Simulation summary

| Crystal | Symmetry | System | Functional | Computed direct gap E_g,dir [eV] |
|---|---|---|---|---|
| Sc2InGa2N5 | C2/m | (010) surface, 9.0 Å film | HSE06 | 2.829 |